Pd substituting for Co in HfCoSi in Pnma (1 in 8) was studied in PBEsol, where its density of states within about 0.4 eV of the Fermi level equals 0.683 states/eV per atom.
Within r²SCAN+D3(BJ), neutral interstitial zinc (Zn_i) in Ba3Zn4Si4 in #71 (33-site supercell) is found to have a density of states within about 0.4 eV of the Fermi level of 0.269 states/eV per atom.